Simulation summary

amorphous InGaZnO4 generated with a cooling rate of 270 K/ps, Zn atom (bonded to 5 O at 1.99 to 2.35 Å), defect-free, quenched sample 5 by r2SCAN with semicore states (remark: such values missed their lab check; a learned potential made the glass) → zinc-67 quadrupolar coupling C_Q 23.3 MHz